Calculated properties

With r²SCAN, we obtain for CaO$_3$ (calcium oxide) (Aea2, orthorhombic) a net spin moment of 0.0 Bohr magnetons per atom.
With r²SCAN, we obtain for Sr2Pb3O8 (C2/m) a net spin moment of 0.0 Bohr magnetons per atom.
With r²SCAN, we obtain for α-CsSb (P212121) a net spin moment of 0.0 Bohr magnetons per atom.
Calculations on CaNi$_2$SiAs (I4mm, tetragonal) with r²SCAN yield a net spin moment of 0.0 Bohr magnetons per atom.
Calculations on Na$_8$As$_2$Te (Immm, orthorhombic) with r²SCAN yield a net spin moment of 0.0 Bohr magnetons per atom.
Calculations on Mn$_5$B$_6$ (manganese boride) (Cmmm, orthorhombic) with r²SCAN yield a net spin moment of 1.0 Bohr magnetons per atom.
With r²SCAN, we obtain for Ca$_2$InN (calcium indium nitride) (Cmcm, orthorhombic) a net spin moment of 0.0 Bohr magnetons per atom.
Calculations on Sr$_3$Ni$_4$Zn$_4$ intermetallic (Immm, orthorhombic) with r²SCAN yield a net spin moment of 0.0 Bohr magnetons per atom.
With r²SCAN, we obtain for ε-TaN (P$\bar{6}$2m, hexagonal) a net spin moment of 0.0 Bohr magnetons per atom.
With r²SCAN, we obtain for AgO (silver oxide) (P2$_1$/c, monoclinic) a net spin moment of 0.0 Bohr magnetons per atom.
Calculations on MgTi2O4 (Fd-3m) with GGA-PBEsol yield a net spin moment of 0.0 Bohr magnetons per atom.
Calculations on In$_5$Se$_6$ (indium selenide) (C2/m, monoclinic) with r2SCAN+rVV10 yield a net spin moment of 0.0 Bohr magnetons per atom.
With r²SCAN, we obtain for Ti4Ge3Si (P21/m) a net spin moment of 0.0 Bohr magnetons per atom.
With r²SCAN, we obtain for Li$_2$CaSiO$_4$ (I$\bar{4}$2m, tetragonal) a net spin moment of 0.0 Bohr magnetons per atom.
With r²SCAN, we obtain for Li7TaO6 (P1) a net spin moment of 0.0 Bohr magnetons per atom.
Calculations on HfV$_2$O$_6$ (hafnium vanadium oxide) (C2/m, monoclinic) with r2SCAN+U yield a net spin moment of 0.0 Bohr magnetons per atom.
Calculations on Ga$_2$BiSb (gallium bismuth antimonide) (I$\bar{4}$2d, tetragonal) with rev-vdW-DF2 yield a net spin moment of 0.0 Bohr magnetons per atom.
Calculations on LiCdFeF$_6$ (lithium cadmium iron fluoride) (P$\bar{3}$1c, trigonal) with r2SCANh yield a net spin moment of 0.0 Bohr magnetons per atom.
With vdW-DF-cx, we obtain for Sb$_3$Se$_4$ (C2/m, monoclinic) a net spin moment of 0.0 Bohr magnetons per atom.
With r²SCAN, we obtain for ScCoSi (scandium cobalt silicide) (Pnma, orthorhombic) a net spin moment of 0.0 Bohr magnetons per atom.
Calculations on Sr2NiGa (R3m) with r2SCAN+rVV10 yield a net spin moment of 0.0 Bohr magnetons per atom.
With r²SCAN, we obtain for Nb$_3$AlC$_2$ (niobium aluminum carbide) (P6$_3$/mmc, hexagonal) a net spin moment of 0.0 Bohr magnetons per atom.
With r²SCAN, we obtain for Mg$_8$PdPt$_2$ intermetallic (Immm, orthorhombic) a net spin moment of 0.0 Bohr magnetons per atom.
Calculations on NaCl-type ThAs with r2SCAN+rVV10 yield a net spin moment of 0.0 Bohr magnetons per atom.